formula  space group  functional  result
Y2NiZn7  P-4m2, no. 115  r2SCAN meta-GGA  electrons per atom (filled shells, Y 4d) 2.6; band centre from the Fermi level (filled shells, Y 4d) -2.04 eV; electrons per atom (filled shells, Ni 3d) 9.0; band centre from the Fermi level (filled shells, Ni 3d) -1.54 eV; electrons per atom (filled shells, Zn 3d) 10; band centre from the Fermi level (filled shells, Zn 3d) -7.45 eV
MgPdAgZn  F-43m, no. 216  r2SCAN meta-GGA  colour CIELAB (L*) 95; colour CIELAB (a*) -8; colour CIELAB (b*) 41; colour CIELAB (C*) 41